Simulation summary

compound; symmetry; system; method; result; experiment
I₃SrTl; Pnma; -; an optimally tuned hybrid (PBE-based, with a spin-orbit correction); offset of the lowest direct gap above the band gap, calculated with the optimally tuned hybrid 0.00 eV; -
GeTe₃Tl₃; R-3; -; r2SCAN+rVV10; volume 33.2 Å3/atom; -
Li3CrF6; C2/m; -; r2SCAN+U; ΔEf -3.11 eV atom⁻¹; -
NaMnAs; P-62m; -; r²SCAN; ΔEf -0.50 eV atom⁻¹; -
AsMn₄RbSe₃; Amm2; double counting: following, kelvin: 600; PBEsol+DMFT at 600 K, paramagnetic; "DMFT spectral gap in the paramagnetic state 2.0 eV; largest dynamically screened local magnetic moment along a single axis in the paramagnetic phase (DMFT) 4.7 μB; maximum DMFT instantaneous local moment √⟨m_z²⟩ 4.70 μB"; -
orthorhombic SnTi₃; -; -; GGA-PBE; "D_calc 6.04 g/cc; formation energy ΔEcp relative to the most competing phases -39 meV per atom; cohesive energy Ec 5.05 eV atom⁻¹; density of states at the Fermi level 0.94 per eV per atom"; SnTi3 (P63/mmc): density = 6 g/cm³
AgBiYb; P6₃mc; -; r2SCAN+rVV10; "D_calc 10.66 g/cc; formation energy ΔEcp relative to the most competing phases 16 meV per atom; cohesive energy Ec 3.26 eV atom⁻¹; density of states at the Fermi level 0.18 per eV per atom"; -
Cs₂HgI₆Pd; I4/mmm; -; HSEsol; volume 41.2 Å3/atom; -
MnO₆Sb₂Sc; P-1; -; HSE; calculated band gap 2.74 eV; -
C15 TaV₂; Fd-3m; -; r²SCAN; ΔEf -0.12 eV atom⁻¹; -
KAgPdO2; Cmcm; -; HSE; ΔEf -0.74 eV atom⁻¹; -
Ba2FeO3; P-3m1; -; r2SCAN+U; volume 16.7 Å3/atom; -
copper hydride (CuH); Fm-3m; -; r2SCAN+rVV10; net magnetic moment μ 0.00 Bohr magnetons per atom; -
Co4Fe5Ge3O16; Cm; -; r²SCAN; calculated band gap 0.53 eV; -
CaNa₅PSi; P-6m2; -; r²SCAN; ΔEf -0.30 eV atom⁻¹; -
Ac2PtO2; P-3m1; -; HSE; net magnetic moment μ 0.00 Bohr magnetons per atom; -
NiAs-type CrSe; P63/mmc; -; r²SCAN; "D_calc 5.65 g/cc; formation energy ΔEcp relative to the most competing phases 38 meV per atom; cohesive energy Ec 3.69 eV atom⁻¹; density of states at the Fermi level 0.32 per eV per atom"; density = 6.1 g/cm³
Cd₅OS₄; I-4m2; -; r²SCAN; volume 23.1 Å3/atom; -
HgMn3Te4; I-42m; -; HSE; calculated band gap 2.02 eV; -
K₂NiSe₂; Ibam; double counting: following, kelvin: 600; PBEsol+DMFT at 600 K, paramagnetic; "DMFT spectral gap in the paramagnetic state 0.0 eV; m*/m_band (DMFT) 1.7; Sommerfeld constant per formula unit calculated within DMFT 32.5 mJ/(mol K²); largest dynamically screened local magnetic moment along a single axis in the paramagnetic phase (DMFT) 0.6 μB; maximum DMFT instantaneous local moment √⟨m_z²⟩ 1.13 μB"; -
FeIr₂Pt₂Zr; I4/mmm; -; r²SCAN; net magnetic moment μ 0.00 Bohr magnetons per atom; -
AuBiSe₂; P-3m1; -; r2SCAN+rVV10; "D_calc 9.56 g/cc; formation energy ΔEcp relative to the most competing phases 194 meV per atom; cohesive energy Ec 3.04 eV atom⁻¹"; -
B₁₂La₃Si₂; Cmmm; -; r²SCAN; net magnetic moment μ 0.00 Bohr magnetons per atom; -
beryllium oxide (BeO); Fm-3m; -; DD-r2SCANH; calculated band gap 12.17 eV; BeO (P63mc): band gap = 10.6 eV